Simulation summary

Pm-3m RuAl(110) on C2/c VS4(11-1) / r2SCAN+rVV10 / shortest distance across the interface 2.17 Å / interface dipole 0.06 eV